{"formula": "bare InP(110) surface", "case": "Si atom (in H2ISi; bonded to 2 H and I, and to P of the surface) of reacted SiH2I2 (split into H2ISi (on In and P) and I (on In)), coverage 0.68 per nm²", "xc": "PBEsol ΔSCF on r²SCAN+rVV10 geometries", "remark": "not checked against measurements; other products may be lower", "core-level Si 2p3/2 binding-energy shift (relative to Si bonded to 2 H and 2 I in gaseous SiH2I2) [eV]": -1.84}
{"formula": "Ti2N", "sg": "P42/mnm", "case": "Y migration by the vacancy mechanism, on Ti's site, paired with a vacancy of Ti", "xc": "optB86b-vdW on r²SCAN geometries", "remark": "not checked against measurements", "solute-vacancy binding energy (positive if they attract) [eV]": 0.36}
{"formula": "the reaction Ru(C2H5)Cl(CO)3* → RuCl(CO)3* + C2H5* on Al/Ru-terminated RuAl(110)", "xc": "RPBE//rev-vdW-DF2", "remark": "this method puts whole depositions too far uphill; a ligand is bound by another atom than usual", "reaction energy (each species adsorbed separately) [eV]": 0.02}
{"formula": "amorphous indium gallium oxide with an atomic In:Ga ratio of 2:1", "case": "O atom (bonded to 3 In; 3.76 Å from the defect) at an O vacancy (charge +2; the missing O was bonded to 2 In and 1 Ga; nearest metals Ga at 2.0 Å, In at 2.3 Å, In at 2.6 Å, Ga at 2.9 Å and Ga at 3.7 Å)", "xc": "HSE06 on r²SCAN geometries", "remark": "such values missed their lab check; a learned potential made the glass", "quadrupole coupling C_Q of ¹⁷O [MHz]": 6.52}
{"formula": "slab model of the monoclinic HfO2 (-111) surface (P21/c, free-standing, 8 cation layers)", "case": "with 4 × (O replaced by 2 F) on each face per 44 Å² cell", "xc": "r²SCAN+rVV10", "remark": "not checked against measurements", "change from the bulk in the spacing between cation layers 2 and 3 (counted from the surface, mean of both faces) [%]": 0.2, "change from the bulk in the spacing between cation layers 3 and 4 (counted from the surface, mean of both faces) [%]": 0.2, "change from the bulk in the spacing between cation layers 4 and 5 (counted from the surface, mean of both faces) [%]": 0.1}
{"formula": "Ge(111), with one H on each top Ge atom", "case": "etch step (*Ge)3Ge(NH2) + H2O(g) → (*Ge)2Ge(NH2)(OH) + *GeH (H2O breaking the Ge-Ge back bond), 1.25 nm² cell", "xc": "rev-vdW-DF2//r²SCAN+rVV10", "remark": "not checked against measurements", "adsorption energy before reaction (negative if bound) [eV]": -0.32, "reaction energy (from the separated reactants to the product) [eV]": 0.79}
{"formula": "SiO2 layer on the (1-100) surface of GaN", "case": "Ga atom (bonded to 1 O at 1.84 Å, 2 N at 2.00 to 2.03 Å and 1 Ga at 2.61 Å; 1.8 Å from the defect's centre; 0.8 Å into the GaN from the interface) at an N vacancy (charge -1; 0.6 Å into the GaN from the interface) in a stack", "xc": "PBEsol ΔSCF on HSE06 geometries", "remark": "atoms' shifts narrowly missed their lab check; one small model of the interface", "core-level Ga 2p binding-energy shift (relative to the mean line inside the GaN without the defect) [eV]": -0.89, "initial-state part of the Ga 2p shift (relative to the mean line inside the GaN without the defect) [eV]": -0.75, "final-state (screening) part of the Ga 2p shift (relative to the mean line inside the GaN without the defect) [eV]": -0.14}
{"formula": "a shorted capacitor of wurtzite ZnO (0001) between WSi2(110) electrodes", "case": "8 cation planes thick, tetragonal WSi2 strained to fit the film, abrupt single-domain model", "xc": "PBEsol on r²SCAN+rVV10 geometries", "remark": "the same calculation in HSE06 missed its lab check; the electrode is strained by up to 5.8%; carriers spilled into the film in r2SCAN+rVV10, so barriers and fields reflect a pinned band edge, not the interface", "electron barrier (interface that the polarization points away from) [eV]": -0.93, "electron barrier (interface that the polarization points toward) [eV]": -0.01, "hole barrier (interface that the polarization points away from) [eV]": 1.64, "hole barrier (interface that the polarization points toward) [eV]": 0.71}
{"formula": "O vacancy–NH complex near the amorphous SiO2/amorphous InGaZnO4 interface (model 2)", "case": "2.3 Å into the amorphous InGaZnO4 from interface 1", "xc": "TASK", "remark": "one site in one model; a metastable level in HSE06; the glass itself may hold the carrier; the passivant doesn't stay bonded at the defect; the defect moves or rebonds away from this site; includes a wider rearrangement of the stack; an unsure charge correction; the same calculation in HSE06 missed its lab check", "transition level above valence band of amorphous InGaZnO4 (+5/+4) [eV]": 0.92, "transition level above valence band of amorphous InGaZnO4 (+4/+3) [eV]": 0.24}
{"formula": "β-Ga2O3(-201) capped with amorphous Al2O3", "case": "O atom (bonded to 1 H at 0.97 Å and 3 Ga at 1.92 to 2.21 Å; bonded to the added H; 5.8 Å into the β-Ga2O3 from the interface) at an O vacancy with added 2 H (charge +2; 2.4 Å into the β-Ga2O3 from the interface) in a stack", "xc": "r²SCAN ΔSCF on HSE06 geometries", "remark": "atoms' shifts narrowly missed their lab check; one small model of the interface; the glass has partly ordered", "core-level O 1s binding-energy shift (relative to the mean line inside the β-Ga2O3 without the defect) [eV]": 2.71}
{"formula": "unsupported (111) thin film of fluorite-structured CeO2 (Fm-3m) with 6 cation layers", "case": "1×2 cell, bare, doped with 1 Hf for Ce per 102 Å² cell, dopants in the outermost cation layer", "xc": "LDA on r²SCAN+rVV10 geometries", "remark": "the same calculation in r2SCAN+rVV10 missed its lab check", "segregation energy from the film's middle (negative if favorable) [eV per Hf]": 0.187}
{"formula": "Mo3Si", "sg": "Pm-3n", "case": "He trapped at a vacancy of Si, He next to 2 Mo and 4 Si, one Mo atom moved from its own site to a site of Si", "xc": "PBEsol on rescaled r²SCAN geometries", "remark": "not checked against measurements", "binding energy of interstitial He to the vacancy (positive if they attract, without zero-point energy) [eV]": 3.11, "binding energy of interstitial He to the vacancy (positive if they attract, with zero-point energy from r2SCAN) [eV]": 3.11}
{"formula": "gaseous SiMe2Ph", "case": "name: dimethyl(phenyl)silicon", "xc": "binary-encounter-Bethe (BEB) theory on G0W0 levels//ωB97X-D3(BJ)", "remark": "not checked against measurements", "electron energy at the peak of the ionization cross section [eV]": 68}
{"formula": "Cs adatom on a free-standing 1T-HfSe2 monolayer containing a single top-layer Se vacancy", "case": "where it lands from below", "xc": "r²SCAN+rVV10", "Bader charge of Cs [e]": 0.89, "Hirshfeld moment of Cs [μB]": 0.00, "net spin moment [μB]": 1, "shortest Cs-Se distance [Å]": 3.49}
{"formula": "NiSi", "sg": "Pnma", "case": "random distribution of Cl on the Si sublattice, 3.1 per 100 lattice sites, or 6% of the Si sites", "xc": "DFT (PBEsol)", "density of states at the Fermi level [states/(eV atom)]": 0.33}
{"formula": "IrSi", "sg": "Pnma", "case": "vacancy-assisted Cd migration, on Si's site, paired with a vacancy of Si, axes b < a < c, rich limits set by the pure elements or spontaneous vacancies, ignoring other compounds", "xc": "RPBE on r²SCAN geometries", "remark": "the same calculation in r2SCAN missed its lab check; an upper bound; diffusion in real samples may be far faster", "activation energy of diffusion with equilibrium vacancies (Ir-rich) [eV]": 2.78, "activation energy of diffusion with equilibrium vacancies (Si-rich) [eV]": 4.11}
{"formula": "interstitial Si in amorphous Ni50Ta50", "case": "relaxed from the largest voids, mean over sites", "xc": "RPBE on r²SCAN geometries", "remark": "the same calculation in r2SCAN missed its lab check; a learned potential made the glass; other atoms move most in some hops; single hops understate the barrier to diffusion", "barrier of the easiest single hop [eV]": 1.03}
{"formula": "surface reaction CCHCHCHCHC_ads → CCHCHCHCC_ads + H_ads on single-crystal Ir(100)", "xc": "optB88-vdW//rev-vdW-DF2", "remark": "not checked against measurements", "reaction energy (each species adsorbed separately) [eV]": -0.32}
{"formula": "Os", "sg": "P63/mmc", "case": "substitutional Cr dopant", "xc": "DFT (r2SCAN)", "remark": "not checked against measurements", "solution energy (against bulk Cr) [eV]": 0.07}
{"formula": "TaAl3", "sg": "I4/mmm", "case": "D022 structure, in shear on (001) along [110], other stresses relaxed", "xc": "DFT (r2SCAN)", "remark": "this method missed its lab check; in r2SCAN an instability sets in before the peak", "ideal shear strength (first peak of the true stress) [GPa]": 17.8, "ratio of the ideal strength to the shear modulus": 0.151}
{"formula": "reaction Ta((CH3)3CN)(N(CH3)2)N* → Ta((CH3)3CN)N* + N(CH3)2* on N-terminated ε-TaN(10-11)", "xc": "harmonic transition-state theory on rev-vdW-DF2", "remark": "this method missed its lab check on barriers", "log10 of the forward rate constant in s⁻¹ (200 °C)": 2.5, "log10 of the forward rate constant in s⁻¹ (300 °C)": 4.2, "log10 of the forward rate constant in s⁻¹ (400 °C)": 5.5, "log10 of the backward rate constant in s⁻¹ (300 °C, per site at unit coverages)": 5.2}
{"formula": "rutile GeO2:Zr (P42/mnm) with Zr_Ge on 4.17% of Ge sites, 1.5×10²¹ cm⁻³", "case": "periodic array of neutral dopants, at the undoped r2SCAN lattice, no spin-orbit coupling", "xc": "DFT (r2SCAN)", "remark": "not checked against measurements", "band velocity relative to the undoped band's (corrected for the array's band folding, conduction band, at the level that one electron per dopant would reach)": 0.92, "spectral weight kept by the unfolded band (conduction band, at the level that one electron per dopant would reach) [%]": 91, "share of the band on Zr (conduction band, at the level that one electron per dopant would reach) [%]": 1.9, "share of the band on the replaced atom before doping (conduction band, at the level that one electron per dopant would reach) [%]": 2.3}
{"formula": "one C atom on free-standing monolayer 1H-WS2 with two S vacancies, one in each face and as close as they can be", "xc": "RPBE-D3(0) on r²SCAN+rVV10 geometries", "remark": "r2SCAN+rVV10 missed the one such barrier measured; bonds of the sheet break open; partly strain, at r2SCAN+rVV10's lattice constant", "energy relative to the free atom (at the transition state for passing through) [eV]": -7.14, "energy relative to an adatom on the pristine sheet (at the transition state for passing through) [eV]": -5.24}
{"formula": "amorphous InGaZnO_x (In/Ga/Zn molar ratio 3/1/2)", "case": "In atom (bonded to 6 O; 3.86 Å from the defect) at an O vacancy holding one H (charge -1; as H on metal; the missing O was bonded to 1 In and 2 Zn; nearest metals Zn at 1.8 Å, Zn at 2.0 Å, In at 2.1 Å, In at 3.3 Å and Ga at 3.4 Å)", "xc": "DFT (r2SCAN)", "remark": "such values missed their lab check, which had only other elements; a learned potential made the glass; it may ionize in a larger cell; metals trap two of the electrons, and in HSE06 such forms are almost never as stable as charge +1", "quadrupole coupling C_Q of ¹¹⁵In [MHz]": -119, "field-gradient asymmetry η": 0.30}